first TS of Al-N cleavage (AlN cluster model Al(OH)F(H2O)-NHAl(OH)2(H2O), etching species F⁻, aqueous), 3 further explicit waters, etchant at 1 mol/L, a path on which the metal first binds the new group; at this point: Al-F forms and H transfer; B3LYP-D4/C-PCM; Al-N distance (bond to the leaving group): 1.924 Å; magnitude of the imaginary frequency: 111 cm-1; Al-F distance (forming bond): 2.656 Å; angle between the forming bond and the bond to the leaving group: 78 degrees